Computed values

BaLaFe2O6 (P4/mmm, #123) was studied in LDA (remark: doubtful: it includes the strain energy of another functional's geometry), where its heat of formation equals -2.58 eV/atom.

P4Se2S3 (C2/c, #15) was studied in r2SCAN+D3(BJ), where its heat of formation equals -0.05 eV/atom.